Formula; Space group; System; Theory; Result
Bi2FeO6; P42/mnm; (101) surface, ending in FeO over O and, on the other side, ending in O over BiO and BiO; DFT (r2SCAN); "mean surface excess energy per unit area 0.69 J m⁻²; mean tensile surface stress averaged over in-plane directions -0.1 N/m"
La2CaSe4 (001) surface; #122; terminated by a half-occupied layer of Ca, with 2 Se beneath; r2SCAN+rVV10; "mean surface excess energy per unit area 0.84 J m⁻²; height of occupied surface states above the valence-band maximum (VBM) 0.49 eV; depth of empty surface states below the conduction band minimum 0.15 eV; mean tensile surface stress averaged over in-plane directions 0.2 N/m"
RuBiO5 (001) surface; #1; O-terminated, with 2 O beneath and, on the other side, O-terminated, with O and O beneath; r2SCAN+rVV10; "mean surface excess energy per unit area 0.14 J m⁻²; cleavage energy 17.3 meV/Å^2; mean tensile surface stress averaged over in-plane directions 0.1 N/m"
Bi3Sr2 (010) surface; #52; SrBi-terminated, with Bi beneath and, on the other side, Bi-terminated, with Sr beneath; r2SCAN+rVV10; "mean surface excess energy per unit area 0.59 J m⁻²; mean tensile surface stress averaged over in-plane directions 0.4 N/m"
IrCo2 (100) surface; #8; Co-terminated, with Ir beneath and, on the other side, Ir-terminated, with Co beneath; DFT (r2SCAN); "mean surface excess energy per unit area 2.61 J m⁻²; mean tensile surface stress averaged over in-plane directions 2.7 N/m"
SnAuSm (0001) surface; #186; terminated by a half-occupied layer of Sm, with Au beneath and, on the other side, terminated by a half-occupied layer of Sm, with Sn beneath; DFT (r2SCAN); "mean surface excess energy per unit area 1.28 J m⁻²; mean tensile surface stress averaged over in-plane directions 0.6 N/m"
Zr6O11 (100) surface; #25; terminated by Zr2O4 (out of Zr3O6), with Zr3O5 beneath and, on the other side, terminated by ZrO2 (out of Zr3O6), with Zr3O5 beneath; DFT (r2SCAN); "mean surface excess energy per unit area 1.35 J m⁻²; mean tensile surface stress averaged over in-plane directions 3.2 N/m"
ScCo6Ge4; P-6m2; (10-11) surface, ending in Co over 3 Ge and, on the other side, ending in Sc over Co and Ge; DFT (r2SCAN); "mean surface excess energy per unit area 1.81 J m⁻²; mean tensile surface stress averaged over in-plane directions 1.0 N/m"